CrPd2Si3 (space group Pmc21) by r2SCAN → 3d-projected local density of states at the Fermi level per eV per chromium atom 0.38, 4d-projected local density of states at the Fermi level per eV per palladium atom 0.12, 3p-projected local density of states at the Fermi level per eV per silicon atom 0.13
Pu$_2$BaCl$_8$ (space group #8) by r²SCAN+U → E$_f$ -2.58 eV/atom
Ni$_2$La$_3$BaO$_8$ (space group #38) by HSE06 → highest Ni on-site moment magnitude within atom-centered spheres 1.60 Bohr magnetons, highest O on-site moment magnitude within atom-centered spheres 0.10 Bohr magnetons
tetragonal intermetallic Ti2TaAg (space group P4/mmm, no. 123) by r2SCAN → interband imaginary permittivity ε″ at 0.5 eV 81, interband imaginary permittivity ε″ at 0.75 eV 54, interband imaginary permittivity ε″ at 1 eV 42, interband imaginary permittivity ε″ at 1.25 eV 47, interband imaginary permittivity ε″ at 1.5 eV 35, interband imaginary permittivity ε″ at 2 eV 21
InAu$_2$ (space group #139) by r2SCAN → average volume per atom 19.4 Å³ per atom
SnGaRh$_2$Ba (space group #107) by r2SCAN → resistivity–mean free path product along the worst axis 33.3 ×10⁻¹⁶ Ω m²
La2AlSe (space group Cmcm) by r²SCAN+rVV10 → resistivity–mean free path product along the worst axis 46.4 ×10⁻¹⁶ Ω m²
Sn$_2$Ba$_3$O$_7$ (space group #139) by r²SCAN shifted to the HSE06 gap → E$_{onset}$ (direct absorption, α = 1/μm) 3.91 eV, calculated offset of the absorption onset above the band gap 0.37 eV, E$_{onset}$ (direct absorption, α = 10/μm) 5.82 eV, direct optical absorption coefficient α at λ = 589 nm 0.00 per μm, theoretical maximum power conversion efficiency of a 0.5 μm thick solar cell from direct absorption 0.1 %